DFT results

With PET-OMAD-S+D3(BJ) (machine-learned potential), we obtain for AlB5N6 [P-62m] (+4.5% biaxial strain in the (0001) plane) a volume of 10.0 Å³/atom.